First-principles data

When an additional atom of platinum in NiSi₂ (Fm3̄m, no. 225) (having replaced one Ni by kick-out, that Ni pushed off its site) is calculated with DFT (PBEsol) (remark: not checked against measurements; the real crystal may never be dilute in its defects), the ΔE_f relative to the most stable Pt site (Ni-rich limit set by E_f = 0 for a native defect) is 2.00 eV, the ΔE_f relative to the most stable Pt site (Si-rich limit set by E_f = 0 for a native defect) is 3.03 eV and the formation energy relative to the most stable Pt site, at the midpoint of the chemical potential range is 2.32 eV.